DFT results

crystal, case, theory, remark, log10 of the forward rate constant in s⁻¹ (200 °C), log10 of the forward rate constant in s⁻¹ (300 °C), log10 of the forward rate constant in s⁻¹ (400 °C)
reaction Mo((CH3)3CN)2Cl2* → Mo((CH3)3CN)2Cl* + Cl* on Mo(110) precovered with 9.1 NH per nm², A = 1.75 nm², harmonic transition-state theory on r2SCAN+rVV10//rev-vdW-DF2, "the same calculation in rev-vdW-DF2 missed its lab check on clean surfaces' barriers; the layer rearranges into a higher form than its reference, and a lower one may exist; the layer has a lower arrangement that the search missed; the barrier may be far too high, as the path may not begin at the reactant's lowest pose; no saddle was found on the path; may be too fast, as any rise to the separated fragments isn't counted", 9.1, 10.0, 10.6